Calculated properties

compound  symmetry  functional  result
TlGa26As27  F-43m  r²SCANh  crystal density 5.44 g/cm³; formation energy with respect to competing phases 8 meV/atom
ZnHfN₂  No. 12  DFT (r2SCAN)  crystal density 9.14 g/cm³; E_coh 5.44 eV atom⁻¹
GaGeSe  No. 166  DFT (r2SCAN)  crystal density 4.92 g/cm³; formation energy with respect to competing phases 7 meV/atom; E_coh 3.54 eV atom⁻¹
PaPt5Si  P4/mmm  DFT (r2SCAN)  crystal density 17.31 g/cm³; formation energy with respect to competing phases 28 meV/atom; E_coh 6.56 eV atom⁻¹; D(E_F) 0.52 per eV per atom